First-principles data

[DFT-r2SCAN] Ba2Pd3Ga5 in Ibam: unscreened plasma energy of the conduction electrons = 2.93 eV, lowest bare plasma energy over all polarisations = 2.24 eV, lowest plasmon excitation energy = 11.67 eV, negative of the ratio of the real to the imaginary part of the permittivity at 633 nm = 0.63, solar absorptance of an opaque sample = 36 %, visible light transmission (VLT) through a 10 nm film = 36 %
[r²SCAN+rVV10] monoclinic CaN3H13B2 in P2_1/c: second-order elastic constant C11 = 29.2 GPa, second-order elastic constant C12 = 10.9 GPa, second-order elastic constant C13 = 13.3 GPa, second-order elastic constant C22 = 21.3 GPa, second-order elastic constant C23 = 10.9 GPa, second-order elastic constant C33 = 31.9 GPa
[DFT-r2SCAN] orthorhombic IrLiB in Fddd: intensity reflection coefficient at 450 nm = 45 %, intensity reflection coefficient at 550 nm = 43 %, intensity reflection coefficient at 633 nm = 45 %, intensity reflection coefficient at 650 nm = 44 %
[DFT-r2SCAN] MoRhPt6 in C2/m: ω_p = 3.49 eV, rms Fermi velocity ⟨v_F²⟩^(1/2) = 3.07 ×10⁵ m/s, ρ·λ = 13.7 ×10⁻¹⁶ Ω m², lowest plasma frequency ω_p = 3.29 eV, highest plasma frequency ω_p in any direction = 3.68 eV, product of bulk resistivity and mean free path (ρ_0λ) along the optimal axis = 11.8 ×10⁻¹⁶ Ω m²
[r²SCAN+rVV10 shifted to the HSE06 gap] hexagonal GaK3Cs6Sb4 in P6_3/mmc: real part of the refractive index at 589 nm with the electric field perpendicular to c = 3.43, RI at 589 nm (along c) = 2.69
[DFT-HSE06] Mn2InO4 in I41/amd: highest Mn on-site moment magnitude within atom-centered spheres = 3.83 μ_B
[DFT-HSE06] trigonal TaPtBaO6 in P312: theoretical band gap E_g = 0.99 eV
[DFT-r2SCAN] orthorhombic CuPdMg2Ge2 in Ibam: theoretical band gap E_g = 0.00 eV
[DFT-HSE06] monoclinic NiF4 in C2/m: highest Ni on-site moment magnitude within atom-centered spheres = 1.76 μ_B
[r²SCAN+rVV10] RbCdAuS2 in Pcca: S 3p PDOS per atom integrated over occupied states = 5.1, VBM-referenced center of mass of the occupied S 3p partial DOS = -2.39 eV
[DFT-r2SCAN] hexagonal Fe3Ta2Si in P6_3/mmc: B_0 = 200 GPa
[r²SCAN+rVV10 shifted to the HSE06 gap] C12H20N12Na2NiO18 in P-1: direct absorption edge (α = 1 μm⁻¹) = 6.82 eV, theoretical absorption onset energy minus bandgap = 2.00 eV, direct absorption edge (α = 10 μm⁻¹) = 7.52 eV, absorption coefficient at 589 nm from direct transitions = 0.00 per μm, η_max of an ideal 0.5 μm thick solar cell (direct transitions only) = 0.0 %
[r²SCAN+rVV10] monoclinic Y3SiTe2 in C2/c: Im ε_inter at ħω = 3 eV = 8.5, Im ε_inter at ħω = 5 eV = 8.9
[DFT-r2SCAN] orthorhombic AlV in Cmmm: main component V_zz of the EFG tensor at V = -3.76 ×10²¹ V/m², (V_xx − V_yy)/V_zz at the V site = 0.97, magnitude of e²qQ/h at the V site = 4.72 MHz, highest NQR transition frequency for V = 0.910 MHz, main component V_zz of the EFG tensor at Al = -2.51 ×10²¹ V/m², (V_xx − V_yy)/V_zz at the Al site = 0.39
[r²SCAN+rVV10] monoclinic C7H9N3O in P2_1/c: N 2p PDOS per atom integrated over occupied states = 3.8, VBM-referenced center of mass of the occupied N 2p partial DOS = -5.86 eV
[DFT-r2SCAN] SrZn2 in P63/mmc: ε_1 at 633 nm = -3.5, ε_2 at 633 nm = 21
[DFT-r2SCAN] cubic ZnAuSrBa in F-43m: ω_p = 4.58 eV, rms Fermi velocity ⟨v_F²⟩^(1/2) = 5.12 ×10⁵ m/s, ρ·λ = 13.1 ×10⁻¹⁶ Ω m²
[r²SCAN+rVV10] monoclinic CdLiRbCl4 in P2_1/m: E_above_hull = 67 meV atom⁻¹, E_coh = 3.14 eV atom⁻¹, crystallographic density D_x = 3.29 g/cm³
[r²SCAN+rVV10] monoclinic Pu2AgNa3Se6 in C2/m: E_above_hull = 23 meV atom⁻¹, E_coh = 3.87 eV atom⁻¹, crystallographic density D_x = 6.33 g/cm³, formation energy with SOC = -1.363 eV atom⁻¹
[DFT-r2SCAN] orthorhombic FeMn5Nb6 in Immm: shear modulus μ = 95.5 GPa, Young modulus = 251 GPa, Poisson's coefficient ν = 0.31, crystallographic density D_x = 8.62 g/cm³, bulk modulus (K) = 223 GPa, universal anisotropy index A^U = 0.47
[DFT-r2SCAN] Ti2CrRh in P4/mmm: shear modulus μ = 77.4 GPa, Young modulus = 201 GPa, Poisson's coefficient ν = 0.30, crystallographic density D_x = 7.22 g/cm³, bulk modulus (K) = 168 GPa, universal anisotropy index A^U = 0.24
[DFT-r2SCAN] B2 ZnGd: Fermi-level density of states = 0.61 per eV per atom
[DFT-r2SCAN] orthorhombic Pb3Pd2RhY2Yb in Amm2: Fermi-level density of states = 0.85 per eV per atom
[DFT-HSE06] orthorhombic ZnSrOSe in Pnma: theoretical min. direct gap = 3.19 eV, theoretical band gap including spin-orbit coupling = 3.14 eV
[DFT-r2SCAN] orthorhombic Tl6Sc5 in Immm: Fermi-level density of states = 0.51 per eV per atom
[DFT-r2SCAN] orthorhombic GaPdTb in Pnma: Tb 5d PDOS per atom integrated over occupied states = 2.0, centre of gravity of the occupied Tb 5d states with respect to the Fermi energy = -2.50 eV, Pd 4d PDOS per atom integrated over occupied states = 9.2, centre of gravity of the occupied Pd 4d states with respect to the Fermi energy = -3.58 eV, Ga 4s PDOS per atom integrated over occupied states = 1.2, centre of gravity of the occupied Ga 4s states with respect to the Fermi energy = -6.62 eV
[DFT-r2SCAN] trigonal BaSbAsO6 in P312: second-order elastic constant C11 = 235 GPa, second-order elastic constant C12 = 104 GPa, second-order elastic constant C13 = 53.6 GPa, second-order elastic constant C33 = 132 GPa, second-order elastic constant C44 = 37.8 GPa, second-order elastic constant C15 = 18.3 GPa
[DFT-r2SCAN] tetragonal AlPd6Mo in P4/mmm: magnetization M = 0.00 μB per atom
[DFT-r2SCAN] YFeGe in I4/mmm: unscreened plasma energy of the conduction electrons = 2.90 eV, lowest bare plasma energy over all polarisations = 2.49 eV, lowest plasmon excitation energy = 15.94 eV, solar absorptance of an opaque sample = 51 %, visible light transmission (VLT) through a 10 nm film = 33 %, width of the photon-energy range with hyperbolic dispersion = 0.00 eV
[DFT-r2SCAN] Sc2Hf2Sn2C in I4/mmm: second-order elastic constant C11 = 222 GPa, second-order elastic constant C12 = 43.9 GPa, second-order elastic constant C13 = 46.4 GPa, second-order elastic constant C33 = 187 GPa, second-order elastic constant C44 = 27.7 GPa, second-order elastic constant C66 = 66.0 GPa
[DFT-r2SCAN] monoclinic AgGaSe2O8 in C2/m: B_0 = 50 GPa
[DFT-r2SCAN] monoclinic Ba2GeO4 in P2_1/c: O 2p PDOS per atom integrated over occupied states = 5.2, VBM-referenced center of mass of the occupied O 2p partial DOS = -1.23 eV